| compound | symmetry | system | method | energy per atom referenced to the P3m1-ordered phase with 40% unlike pairs [meV/atom] |
|---|---|---|---|---|
| ordered In0.5Ga0.25Al0.25N | #156 | P3m1 order with 30% unlike pairs | DFT-PBEsol | -0.302 |
| ordered Mg0.5Cd0.25Zn0.25O | #156 | P3m1 order with 10% unlike pairs | DFT-PBE | 5.519 |